DFT results

Zn3SnSe4 in I-42m, No. 121
functional: DSH
calculated energy gap: 1.38 eV

Nb4Ni3Pt in Fmm2, No. 42
functional: DFT-r2SCAN
ρ: 10.49 g/cm³
average nearest-neighbor distance: 2.681 angstrom
cell parameter a: 5.418 angstrom
cell length b: 8.927 angstrom
unit cell dimension c: 9.723 angstrom
average nearest-neighbor distance around Pt (CN = 12): 2.747 angstrom

ZrTe in P-6m2, Mn substituting for Zr, 1 in 18
functional: optB86b-vdW
D(E) averaged from about 0.4 eV below to about 0.4 eV above EF: 0.385 states/eV per atom
spin polarization around the Fermi energy: 12.72 %
total magnetization of the cell: 3.654 μB
maximum local spin moment: 3.774 μB

LaCr2Si2C in P4/mmm, No. 123, neutral O in an interstitial position, 24 atoms per supercell
functional: DFT-r2SCAN
spin polarization around the Fermi energy: -6.55 %
total magnetization of the cell: 11.01 μB